Computed values

At the rev-vdW-DF2 level, Nb–ligand bond breaking in Nb(N(CH3)2)5* to form Nb(N(CH3)2)4* and N(CH3)2* on the Si-terminated NbSi2(10-12) slab (remark: an earlier saddle may be higher) shows a length of the breaking Nb-N bond in the transition state of 3.09 Å, a modulus of the imaginary harmonic frequency of the transition structure on a rigid slab of 36 1/cm, a net adsorbate charge at the transition state from Bader analysis of -0.17 e and a zero-point energy correction to the forward activation energy of 0.10 eV.